Within WC, NaLiSe [F-43m, cubic] (remark: doubtful: it includes the strain energy of another functional's geometry) is found to have a mixing enthalpy with respect to Fm-3m Li2Se and Fm-3m Na2Se of 62.21 meV atom⁻¹.